Computed values

amorphous SiO2 with 4.1 OH per nm², band of the bend of OH bonded to Hf and Si (one mode per cell) at the reacting site before the step O-H* + O-HfCl3* → (O)2HfCl2* + HCl (earlier: HfCl4 binds at O-H and loses Cl as HCl), 1.5 nm² cell by GGA-PBEsol (remark: such values missed their lab check in r2SCAN+rVV10; one small patch, and a learned potential made the glass) -> harmonic frequency 1156 cm⁻¹
Si(100)-(2×1), with one OH and one H on each dimer, and every OH on the same side of the row, band of the Si-O stretch of OH bonded to Hf and Si (one mode per cell) at the reacting site after the step O-H* + HfCl4 → O-HfCl3* + HCl, 1.2 nm² cell by GGA-PBEsol (remark: the product may have lower forms) -> harmonic frequency 699 cm⁻¹